DFT results

Q: What does HSE06 hybrid DFT give for Mn2VF8 [I-42m]?
A: The calculated band-gap energy is 1.79 eV.

Q: What does HSE06 hybrid DFT give for PbWO4I [C2/m]?
A: The calculated band-gap energy is 2.10 eV.

Task: estimate the HSE06 hybrid DFT result for BiLiCs2 [No. 63].
Answer: calculated band-gap energy 1.11 eV

Q: What does HSE06 hybrid DFT give for RhTe6Cl3 [No. 167]?
A: The calculated band-gap energy is 1.69 eV.

Task: estimate the r2SCAN meta-GGA result for Ti3ZnNa2O8 [No. 160].
Answer: calculated band-gap energy 2.98 eV

Task: estimate the HSE06 hybrid DFT result for InSrBaSbO6 [No. 216].
Answer: calculated band-gap energy 2.89 eV

Q: What does HSE06 hybrid DFT give for SnGa4Ba2Ge3 [No. 115]?
A: The calculated band-gap energy is 0.00 eV.

Task: estimate the r2SCAN+rVV10 result for La6SiSb2Te3 [No. 12].
Answer: calculated band-gap energy 0.00 eV